r2SCAN+rVV10 gives monoclinic nickel palladium selenide NiPd₃Se₈ (space group C2/m, #12) a heat of formation of -0.3 eV/atom. r2SCAN gives rhombohedral TaNb₆Co₆ intermetallic (space group R3̄m, #166) a heat of formation of -0.1 eV/atom. r2SCAN gives Ca5YIn6 (space group Immm) a heat of formation of -0.6 eV/atom. r2SCAN+rVV10 predicts that monoclinic lead zirconium chloride PbZrCl₆ (space group C2/m, #12) has a heat of formation of -1.9 eV/atom. r2SCAN predicts that orthorhombic Ba₃Pt₄Sn₄ intermetallic (space group Immm, #71) has a heat of formation of -0.8 eV/atom. r2SCAN predicts that orthorhombic thulium aluminum silicide TmAlSi (space group Cmcm, #63) has a heat of formation of -0.7 eV/atom. r2SCAN+rVV10 predicts that monoclinic Na₂Ga₂Te₃S (space group C2, #5) has a heat of formation of -0.8 eV/atom. r2SCAN+U+rVV10 predicts that NaTlWCl6 (space group P-31c) has a heat of formation of -1.3 eV/atom. r2SCAN gives Na2CaPbF8 (space group Pmmm) a heat of formation of -2.9 eV/atom. r2SCAN gives tetragonal MnNi₂Al₅ intermetallic (space group I4/mmm, #139) a heat of formation of -0.4 eV/atom. r2SCAN gives tetragonal yttrium titanium iridium germanide Y₂TiIr₄Ge₃ (space group P4̄m2, #115) a heat of formation of -0.9 eV/atom. r2SCAN+rVV10 gives Ag2GaCl6 (space group C2/c) a heat of formation of -1.0 eV/atom.